DFT (LDA) gives fluorite-type PtSn₂ in Fm3̄m, cubic a near-Fermi-level density of states (DOS, window half-width ≈ 0.2 eV) of 0.339 states/eV per atom and an average band velocity magnitude at EF of 8.917 10⁵ m/s. PBE0@PBE predicts that CdHgBe₂S₄ (112̄0) in P3m1, trigonal (5.6 Å film) has a calculated bandgap of 3.76 eV. DFT-PBE gives a neutral N vacancy (next to 1 Ge) in Zr₃Ge₃N₈ in R3, rhombohedral (28-atom cell) (remark: doubtful: the moment doesn't fit the electron count, so bands are partly filled on this k-mesh) a net spin magnetisation per cell of 0.861 Bohr magnetons and a highest spin moment of any atom of 0.394 Bohr magnetons. PET-OMAD-S (machine-learned potential) predicts that Hf₂Si (dihafnium silicide) in I4/mcm, tetragonal has a mean atomic volume of 18.2 Å³ per atom. r2SCAN+rVV10 predicts that a neutral S vacancy (site 2 of 3) in Mo2S3Te in P3m1 (24-atom cell, from the pure elements) has a formation enthalpy of 3.62 eV. r2SCAN+D3(BJ) predicts that a sheet of BiSbSeTe₂ in P2₁/m, monoclinic (2 layers) has a calculated bandgap of 0.71 eV. DFT-PBE predicts that the (001) face of NiS₂ (nickel disulphide) in Pnma, orthorhombic (5.5 Å film) has a work function of 5.17 eV. DFT-PBEsol gives a neutral C vacancy (next to 2 Nb and 4 Ta) in Ta₃Nb₃C₂N₄ in Cm, monoclinic (36-atom cell) an average nearest-neighbor outward relaxation at the defect site of 0.016 angstrom and a max. displacement of host atoms of 0.064 angstrom.